Calculated properties

optB88-vdW//rev-vdW-DF2 run on the reaction MoOCl4* → MoCl4* + O* on Mo(110) precovered with 10.7 H per nm², 1.12 nm² cell (remark: the same calculation in rev-vdW-DF2 missed its lab check on clean surfaces' barriers; an adsorbed state may be short-lived; it may split as it lands; the layer rearranges into a higher form than its reference, and a lower one may exist; no saddle, as the path falls straight to the products) finished: E_a along the proposed path (from the adsorbed reactant) = 0.18 eV
rev-vdW-DF2 run on the reaction Co(CH2CHCH)(CO)3* → Co(CO)3* + CH2CHCH* on Co/Si-terminated CoSi(100) (remark: this method missed its lab check; no saddle, as the path falls straight to the products; the top lies below the separated reactants or products) finished: E_a along the proposed path (from the adsorbed reactant) = -0.09 eV
r2SCAN+rVV10//rev-vdW-DF2 run on reaction Ti(N(CH3)2)2(NH3)Cl2* → Ti(N(CH3)2)2(HCl)(NH2)Cl* on N/Ti-terminated TiN(100) (remark: the same calculation in rev-vdW-DF2 missed its lab check; probably too high; no saddle, and the path may rise further) finished: E_a along the proposed path (from the adsorbed reactant) = 3.13 eV
rev-vdW-DF2 run on SiF₂N(CH₃)₂* dissociation to SiFN(CH₃)₂* + F* on the NiSi(111) surface exposing both Ni and Si (remark: this method missed its lab check; no saddle, as the path falls straight to the products) finished: E_a along the proposed path (from the adsorbed reactant) = 0.80 eV
optB88-vdW//rev-vdW-DF2 run on formation of 2 O* from surface-bound O₂ on the (0001) facet of Ru with an adlayer of 1.9 acetylacetonate ligands per nm², 1.59 nm² cell, acac: acetylacetonate (remark: the same calculation in rev-vdW-DF2 missed its lab check on clean surfaces' barriers; an adsorbed state may be short-lived; no saddle, as the path falls straight to the products) finished: E_a along the proposed path (from the adsorbed reactant) = 0.14 eV
optB88-vdW//rev-vdW-DF2 run on the reaction RuCl2(CO)3* → RuCl(CO)3* + Cl* on Al-terminated RuAl(100) (remark: the same calculation in rev-vdW-DF2 missed its lab check; it probably has a faster way to split; no saddle, as the path falls straight to the products) finished: E_a along the proposed path (from the adsorbed reactant) = 0.19 eV, peak energy of the proposed reaction pathway with respect to the gaseous reactant = -4.43 eV
optB88-vdW//rev-vdW-DF2 run on reaction Ta(N(CH3)2)4(NH)* → Ta(N(CH3)2)3(NH)* + N(CH3)2* on N-terminated ε-TaN(10-11) (remark: the same calculation in rev-vdW-DF2 missed its lab check; no saddle, as the path falls straight to the products) finished: E_a along the proposed path (from the adsorbed reactant) = 0.25 eV
rev-vdW-DF2 run on reaction Al(CH3CH(CH2)CH3)(Cp)* → Al(Cp)* + CH3CH(CH2)CH3* on Al-terminated Al3Ti(110) (remark: this method missed its lab check; no saddle, as the path falls straight to the products) finished: E_a along the proposed path (from the adsorbed reactant) = 0.09 eV
rev-vdW-DF2 run on RhH(PF₃)₃* fragmentation step giving RhH(PF₃)₂* + PF₃* on an Rh(111) slab (remark: this method missed its lab check; no saddle was found on the path) finished: E_a along the proposed path (from the adsorbed reactant) = 0.02 eV
optB88-vdW//rev-vdW-DF2 run on the reaction SiH2* → SiH* + H* on Si-terminated hexagonal MoSi2(10-11) (remark: the same calculation in rev-vdW-DF2 missed its lab check; no saddle was found on the path) finished: E_a along the proposed path (from the adsorbed reactant) = 0.02 eV
RPBE//rev-vdW-DF2 run on reaction Ti(CH3CH(CH3)O)* → Ti* + CH3CH(CH3)O* on Si-terminated C54-TiSi2(111) (remark: no saddle was found on the path) finished: E_a along the proposed path (from the adsorbed reactant) = 1.27 eV
rev-vdW-DF2 run on the reaction Cu(CH3NC(CH3)NCH2)* → Cu* + CH3NC(CH3)NCH2* on Al-terminated θ-CuAl2(001) (remark: this method missed its lab check; no saddle, as the path falls straight to the products) finished: E_a along the proposed path (from the adsorbed reactant) = 0.18 eV